{"compound": "a (111) superlattice of perovskite SrTiO3 and LaScO3", "system": "1 and 1 cation planes in turn, stress-free", "method": "HSE06 on r2SCAN+rVV10 geometries", "remark": "not checked against measurements", "ΔE_f w.r.t. 0.5 SrTiO3 + 0.5 LaScO3 (both perovskite) [meV per formula unit]": 13.1}